- HfS2 (P-3m1) with Ta on 11.1% of the Hf sites (1.7×10²¹ cm⁻³), bulk layered crystal, periodic array of neutral dopants, at the undoped r2SCAN+rVV10 lattice, no spin-orbit coupling: LAK on r2SCAN+rVV10 geometries (remark: not checked against measurements) supercell magnetic moment per dopant atom 0.99 μB, local magnetization on Ta 0.41 μB, magnetic moment on the neighbours of Ta 0.00 μB
- MgZnO₂ in space group Pmc2₁ doped to 1.3×10²¹ cm⁻³ with Nb on the Zn sublattice (6.25% of sites), ordered alloy, neutral dopants in a periodic supercell, undoped r2SCAN lattice parameters, without SOC: DFT-r2SCAN (remark: not checked against measurements) supercell magnetic moment per dopant atom 2.02 μB, local magnetization on Nb 1.48 μB, magnetic moment on the neighbours of Nb 0.12 μB